Compound & Symmetry & System & Functional & Remark & Result \\
\hline
the gas-phase dissociative ionization e⁻ + MoO2(OH) → MoO(OH)⁺ + O + 2 e⁻ & - & - & PBE0-D3(BJ)//ωB97X-D3(BJ) & not checked against measurements & thermochemical threshold energy at 0 K 14.08 eV \\
bixbyite In2O3 & Ia-3, #206 & substitutional F impurity at the O site, defect charge +1, conc. 1E20 cm-3, temp. 300 K, relaxation-time approx., w/o free-carrier scattering & PBEsol (partly with r2SCAN force constants) + T-matrix and Boltzmann transport & the same calculation in r2SCAN missed its lab check on dopants that give free carriers; the defect's scattering is probably a little low; the change in the bonds probably reaches beyond the atoms calculated & phonon frequency (below which 50% of the heat is carried) 1.5 THz; phonon mean free path (below which 50% of the heat is carried) 130 nm \\
NEt3 adsorbed on diamond(100)-(2×1), with one H on each dimer atom & - & undissociated, 0.99 molecules/nm² & rev-vdW-DF2//r2SCAN+rVV10 & not checked against measurements & adsorption energy (negative if bound) -0.39 eV \\
the aqueous cleavage of the Si-O bond of Si(OH)3-OSiH3 (a cluster model of SiO2) by water & - & 6 further explicit waters, in pure water, associative path & r2SCAN-D4/SMD//B3LYP-D4 & this method missed its lab check & Gibbs energy barrier at 25 °C (largest rise from the reactants or any minimum reached first) 67.3 kJ/mol; log10 of the Eyring rate per bond in s⁻¹ (25 °C, in pure water) 1.0 \\
Ti adatom defect in free-standing monolayer WS2 (2H phase) & - & - & HSE06 hybrid DFT & the same atoms are lower as another defect; such sites, shapes and spins missed their lab check & net spin moment (charge -1) 5 μB; distance from the Ti atom to its nearest neighbour, S (charge -1) 2.35 Å; height of the Ti atom above the sheet's outer atomic plane (charge -1) 1.46 Å; Bader charge of the Ti atom (charge -1) 0.98 e \\
gas-phase reaction e + Mo(CO)2(NH3) → NH3⁺ + Mo(CO)2 + 2e & - & - & B2GP-PLYP-D3(BJ)//ωB97X-D3(BJ) & not checked against measurements; a ground state's spin is unsure & thermochemical threshold energy at 0 K 11.50 eV \\
gaseous HfF4(AsH3) & - & name: (arsine)tetrafluorohafnium & r2SCAN-D4//ωB97X-D3(BJ) & not checked against measurements & vertical ionization energy 11.07 eV; adiabatic ionization energy (the cation is in loosely held pieces) 9.58 eV; adiabatic electron affinity 0.50 eV; anion vertical detachment energy 1.66 eV \\
Ga/F co-doped BaTiO3 perovskite (1 Ga replacing Ti and 1 F replacing O per 8 f.u.) & - & minimum-energy configuration among those sampled, fully optimized, Cm symmetry, a ≤ b ≤ c in pseudocubic notation & DFT-LDA & not checked against measurements; the cell is polar, so this may be a frozen ferroelectric's response; includes local shifts around the defects & ionic polarization from formal charges 14.6 μC/cm² \\
Si adatom on the Hf/Si-terminated C49-HfSi2(001) surface & - & ideal bulk-truncated surface & r2SCAN meta-GGA & not checked against measurements; uses lower magnetic states in which it wasn't relaxed; this ideal face wouldn't be stable in equilibrium & Vineyard attempt frequency (along [100]) 11 THz; magnitude of the saddle's imaginary frequency (along [100]) 2.1 THz \\
interstitial N at the coincidence interface of C54 TiSi2(001) with Ru(0001) & - & most stable interstitial site, one solute atom per 0.79 nm², matched at 1:3 surface cells, rotated by 29.9°, Ru strained by 2% and 1.4%, with a the shortest axis and c the longest & r2SCAN meta-GGA & not checked against measurements; an idealized interface, with no sites tried inside the Ru & segregation energy from an interstitial site in bulk TiSi2 (negative if bound) -0.33 eV \\
CH2C* → CH2* + C* on Si-terminated TiSi2(111) in the C54 structure & - & - & RPBE//rev-vdW-DF2 & not checked against measurements; the surface itself rearranges & reaction energy (each species adsorbed separately) 0.21 eV \\
gas-phase dissociative electron attachment e⁻ + WO2Et2 → W(O)Et2 + O⁻ & - & - & PBE0-D3(BJ)//ωB97X-D3(BJ) & not checked against measurements; a ground state's spin is unsure & thermochemical threshold energy at 0 K 6.19 eV \\